DFT results

the reaction IrCl(CO)3* + Zn(C2H5)* → Zn(C2H5)Cl* + Ir(CO)3* on Ir(111) by harmonic transition-state theory on optB88-vdW//rev-vdW-DF2 (remark: the same calculation in rev-vdW-DF2 missed its lab check on barriers; no saddle, and the path may rise further) -> log10 of the forward reaction rate per site in s⁻¹ at unit coverages and 200 °C 13.0, log10 of the forward reaction rate per site in s⁻¹ at unit coverages and 300 °C 13.1, log10 of the forward reaction rate per site in s⁻¹ at unit coverages and 400 °C 13.1
Σ5 (430)/(100)[001] asymmetric tilt grain boundary in rock-salt TiN by DFT (r2SCAN) (remark: not checked against measurements) -> grain boundary energy per unit area 2.055 J m⁻², interfacial excess volume per unit area 0.83 angstrom
α-quartz SiO2 (space group P3221), As(O), in its lowest form at each charge by hybrid DFT (HSE06) (remark: the spin is unsure; the supercell may bias an open shell's anisotropy; not checked against measurements) -> CTL (+1/0) referenced to the valence band edge, cell volume changed hydrostatically by -1.5% 2.557 eV, CTL (+1/0) referenced to the valence band edge, cell volume changed hydrostatically by +1.5% 2.466 eV, CTL (+1/0) referenced to the valence band edge, -2% in-plane biaxial strain on (001) 2.658 eV, CTL (+1/0) referenced to the valence band edge, +2% in-plane biaxial strain on (001) 2.329 eV, defect level E(+1/0) − E_v in the most stable orientation, uniaxially stressed along [100] to -1% strain 2.568 eV, defect level E(+1/0) − E_v in the most stable orientation, uniaxially stressed along [100] to +1% strain 2.493 eV
monoclinic HfO2 (space group P21/c), vanadium on the hafnium site by DD-RSH-CAM -> nearest-neighbor V-O distance (charge state -2) 2.04 angstrom, V displacement from the ideal lattice site, charge state -2 0.20 angstrom
gas-phase dissociative ionization e⁻ + SnMe2(OMe) → SnMe(OMe)⁺ + CH3 + 2 e⁻ by ωB97M-V//ωB97X-D3(BJ) (remark: not checked against measurements) -> thermochemical reaction threshold ΔE(0 K) 9.34 eV
the gas-phase insertion SiCl4 + SiF2 → SiCl3SiClF2 by ωB97M-V//ωB97X-D3(BJ) (remark: this method missed its lab check on activation energies) -> activation enthalpy ΔH‡ at 298 K for the singlet pathway from isolated reactants 76.8 kJ/mol
conversion of ZnBr* + H* to Zn* + HBr* over the molybdenum (110) surface by r²SCAN+rVV10//rev-vdW-DF2 (remark: this method puts whole depositions too far uphill) -> reaction energy at infinite separation of the adsorbed species 2.14 eV
initially clean Ni(110) after adsorption of 1.5 H atoms per nm², 0.68 nm² cell by r²SCAN+rVV10 (remark: its electronic state is in doubt) -> no. of broken back bonds (whole cell) 0.0
amorphous In-Ga-Zn-O (In:Ga:Zn = 1:1:2), Zn atom (bonded to 4 O at 1.93 to 2.11 Å) (the higher in coupling of 2 such), defect-free, quenched sample 2 by HSE06 on r²SCAN geometries (remark: such values missed their lab check; a learned potential made the glass; the sign means little, as η is near 1) -> ⁶⁷Zn quadrupolar coupling constant C_Q 20.2 MHz
the gas-phase dissociation SiMe2F2 → SiMeF2 + CH3 by PBE0-D3(BJ)//ωB97X-D3(BJ) (remark: not checked against measurements) -> BDE at 0 K 4.03 eV
Sr + Sn system (two neutral atoms in free space), lowest electronic state found by scalar-relativistic r²SCAN -> energy of the second-lowest electron configuration found relative to the lowest at r = 0.8 Å 0.41 eV, energy of the second-lowest electron configuration found relative to the lowest at r = 0.9 Å 0.56 eV, energy of the second-lowest electron configuration found relative to the lowest at r = 1 Å 0.63 eV, energy of the second-lowest electron configuration found relative to the lowest at r = 1.1 Å 0.75 eV, energy of the second-lowest electron configuration found relative to the lowest at r = 1.2 Å 0.91 eV, energy of the second-lowest electron configuration found relative to the lowest at r = 1.6 Å 0.96 eV
gaseous SnCl3(hfac), hfac: hexafluoroacetylacetonato by PBE0-D3(BJ) -> shortest Sn-Cl bond in the coordination sphere of the central atom 2.298 angstrom, longest Sn-Cl bond length, centre to ligand 2.316 angstrom, shortest Sn-O bond in the coordination sphere of the central atom 2.073 angstrom, longest Sn-O bond length, centre to ligand 2.192 angstrom, q_IAO of the central Sn 1.46 e, q(Sn) of the central atom from Bader analysis 2.26 e
Sr2Pd3P3 (space group Immm), r2SCAN structure, axes a < b < c by HSE06 + Boltzmann transport with a constant relaxation time (remark: the same calculation in r2SCAN missed its lab check on Hall coefficients for a constant mean free path; a component's sign depends on the scattering that is assumed; so anisotropic that a polycrystal's value can lie far from the mean) -> ordinary low-field Hall coefficient R_H for B ∥ a at 295 K (negative for electrons) -5.49 ×10⁻¹⁰ m³/C, ordinary low-field Hall coefficient R_H for B ∥ b at 295 K (negative for electrons) 5.58 ×10⁻¹⁰ m³/C, R_H (ordinary, B → 0, B ∥ c, T = 295 K, negative if electron-like) 0.709 ×10⁻¹⁰ m³/C, 295 K ordinary Hall coeff. (low field, avg. over directions, − for electrons, + for holes) 0.269 ×10⁻¹⁰ m³/C
clean RuAl(110) slab, C atom (bonded to 3 H and C; one of 4 alike) of intact adsorbed SiH3(NiPr2), coverage 1.00 per nm² by r²SCAN on r²SCAN+rVV10 geometries (remark: at best metastable, as a reacted form is lower; the hole is probably overscreened in this small cell) -> atoms-in-molecules (AIM) charge on C with the core vacancy present and its charge counted -1.12 e, Bader electrons gained by the adsorbate upon core-hole creation (overestimates the charge transfer) 0.37
chlorine-on-oxygen substitutional defect in InGaZnO4 (amorphous, low density, 4.75 g/cm³), Fermi level at the conduction band minimum, against ½Cl2 and ½O2 by HISS (remark: a learned potential made the glass; not checked against measurements; some of its traps are shallow in r2SCAN, and may ionise in a larger cell) -> standard deviation of the site-dependent formation energy for the charge state q = -1 0.53 eV
Sr4Ti3O10 in the Ruddlesden-Popper structure, (001) film at 0% biaxial strain, space group Cmce, the ideal Ruddlesden-Popper cell's axes a ≤ b by DFT (LDA) (remark: not checked against measurements) -> lattice constant a 3.849 angstrom, b 3.849 angstrom, c 27.772 angstrom, cell volume per formula unit 205.72 Å^3, avg. ∠M–X–M (X = anion linking MX₆ octahedra) 175.8 °
p(2×2) asymmetric-dimer reconstruction of clean Si(100), Xe atom (no bond to the surface) of reacted XeF2 (split into Xe (with no bond to the surface) and 2 × F (on Si)), coverage 0.85 per nm² by HSE06 ΔSCF on r²SCAN+rVV10 geometries (remark: not checked against measurements; other products may be lower) -> Xe 3d5/2 chemical shift referenced to the xenon atom bonded to 2 F in the free XeF2 molecule -4.48 eV
gaseous Ru(C4H6), name: (butadiene)ruthenium by CCSD(T)//ωB97X-D3(BJ) (remark: not checked against measurements) -> vertical ionization energy 6.55 eV, adiabatic ionisation potential (AIP) 6.47 eV, VEA 0.41 eV, EA (adiabatic) 0.46 eV, vertical detachment energy (VDE) of the anion 0.43 eV
splitting of Zn(OH)(H2O)2-OSn(OH)3 at the Zn-O linkage by aqueous HF etchant (cluster model for IGZO, ITO and other In, Ga, Zn or Sn oxides), 3 further explicit waters, etchant at 1 mol/L, a path on which the metal first binds the new group by ωB97M-V/C-PCM//B3LYP-D4 (remark: this method missed its lab check; the change with temperature is unreliable; the metal has fewer neighbors than in many solids, so may react far more easily than its film; the metal may hold too few waters; ωB97M-V's barriers on metals are below measured ones; forms with a further bridge, which can be much lower, were left out) -> per-bond log10 TST rate (rate in s⁻¹) for 1 M etchant at T = 80 °C 5.3
GaAs (space group F-43m), Zr_Ga at the (111) extrinsic stacking fault, charge +1 by r²SCAN (VASP) (remark: not checked against measurements; uncertain by about 0.005 eV from the potential step across the fault) -> dopant segregation energy at the site closest to the fault plane, taken from the side of the polar fault with the lower dopant energy, negative values meaning segregation is favored -0.100 eV
gas-phase dissociative electron attachment e⁻ + AlMe2(OPh) → AlMe(OPh)⁻ + CH3 by PBE0-D3(BJ)//ωB97X-D3(BJ) (remark: not checked against measurements) -> thermochemical reaction threshold ΔE(0 K) 2.05 eV
an O vacancy with added N near the interface of amorphous SiO2 on amorphous InGaZnO4, 2.2 Å into the amorphous InGaZnO4 from interface 1 by HISS (remark: one site in one model; a lower structure may be missing; a nearby site is lower; a lower state of another sort isn't counted; includes a wider rearrangement of the stack; an unsure charge correction; not checked against measurements) -> binding energy E_b referenced to an isolated N atom, positive for a bound state, for the Fermi level at the valence band maximum of amorphous InGaZnO4 6.33 eV, energy required to remove the N atom to a free atom, with the Fermi level at midgap of amorphous InGaZnO4 2.77 eV
gas-phase dissociation GaMe3(PH3)⁺ → GaMe2(PH3)⁺ + CH3 by ωB97M-V//ωB97X-D3(BJ) (remark: not checked against measurements) -> E_diss at 0 K 0.45 eV
the aqueous cleavage of the Si-N bond of Si(NH2)2(OH)-NHSiH3 (a cluster model of silicon nitride) by HF with H3O⁺, 3 further explicit waters, etchant at 1 mol/L, its parts already together, associative path by LC-ωPBE-D3(BJ)/SMD//B3LYP-D4 (remark: this method missed its lab check; the change with temperature is unreliable; probably overstates the barrier, as another protonated group would leave first; ωB97M-V's Si-N barriers are far below those from measured etch rates) -> common logarithm of the transition-state theory (TST) rate per bond per second with 1 molar pre-associated etchant at 80 °C 8.4
Ti substitution for Mo at the (112)[1-10] symmetric tilt GB in C11b-type MoSi2, one solute atom per 0.82 nm² by DFT (r2SCAN) (remark: not checked against measurements) -> solute-induced change in the work of separation per solute atom in the Rice-Wang model, lowest-energy site on either fracture surface (negative = embrittling) 0.12 eV, change in work of separation per unit area (solute at its most stable site on either fracture surface) 0.02 J m⁻², energy to transfer the solute from a substitutional site in bulk MoSi2 to its most stable site on either fracture surface -0.84 eV
unmodified Cu2O (111) surface, ordered monolayer of the carboxylic acid C7H6O2 (R-COOH → RCOO* + H*, R = phenyl, H* on a surface anion), 4.84 molecules per nm², 3 per cell by rev-vdW-DF2 (remark: this kind of calculation missed its lab check; a non-stoichiometric surface may be more stable; not every molecule is bonded to the surface; protons moved, so the layer isn't quite the equation's product; includes a rearrangement of the surface) -> monolayer height, measured from the uncoated surface's highest atom to the molecules' highest atom with H omitted 6.2 angstrom
an isolated pair of neutral O and Ag atoms, lowest electronic state found, relative to the separate atoms by scalar-relativistic Hartree-Fock (remark: not checked against measurements) -> potential energy of interaction with the atoms 0.2 Å apart 7139.2 eV, potential energy of interaction with the atoms 0.25 Å apart 4430.6 eV, potential energy of interaction with the atoms 0.3 Å apart 2888.9 eV, potential energy of interaction with the atoms 0.35 Å apart 1978.0 eV, potential energy of interaction with the atoms 0.4 Å apart 1412.9 eV, potential energy of interaction with the atoms 0.45 Å apart 1035.4 eV
gaseous TiCl3(NCO), name: trichloro(isocyanato)titanium by PBE0-D3(BJ)//ωB97X-D3(BJ) (remark: not checked against measurements) -> vertical ionization energy 11.10 eV, adiabatic ionisation potential (AIP) 10.87 eV, VEA 2.27 eV, EA (adiabatic) 2.83 eV, vertical detachment energy (VDE) of the anion 3.35 eV
glassy Hf2Si2O5N2, reaction Hf-N + HF → Hf-F + H-N of one molecule with one Hf-N bond, at one 2.22 Å bond picked as typical, with the attacked Hf bonded to 3 O and 4 N, and the leaving N to 4 Hf at angles of 94°, 112° and 113° to the bond, before the molecule comes by r²SCAN+rVV10 (remark: a learned potential made the glass) -> Bader effective charge of the Hf being attacked 2.52 e, Bader charge on the leaving N atom -1.71 e
C (space group Fd-3m), Pd(C), charge +1, 1 unpaired electron, no free-carrier scattering by r²SCAN + T-matrix and Boltzmann transport (remark: this method missed its lab check on dopants that give free carriers; leaves out scattering by the defect's spin or reorientation; rough, as it's largely extrapolated to long waves; rough, as its spin state depends on the k-points) -> phonon thermal conductivity at room temperature and a defect density of 1 × 10²¹ cm⁻³ 88.7 W/(m K)
SiO2 on the polar faces of GaN, O atom (bonded to 1 H at 1.03 Å, 1 Si at 1.65 Å and 1 Ga at 1.94 Å; bonded to the added H; 1.8 Å into the amorphous SiO2 from the interface at the N face (000-1) of GaN) at interstitial H (charge +1; 2.4 Å into the amorphous SiO2 from the interface at the N face (000-1) of GaN) in a stack by r²SCAN ΔSCF on HSE06 geometries (remark: atoms' shifts narrowly missed their lab check; one small model of the interface) -> O 1s XPS peak shift toward higher binding energy from the average position inside the amorphous SiO2 before the defect is introduced 1.70 eV
wurtzite AlN alloyed with Be and Hf at 16.7% and 16.7% of the cation sites, respectively, stress-free, one quasi-random Al32Be8Hf8N48 cell by DFT-PBEsol (remark: the same calculation in r2SCAN+rVV10 missed its lab check) -> ion-clamped dielectric constant perpendicular to c 5.34, out-of-plane optical dielectric constant (parallel to c) 5.63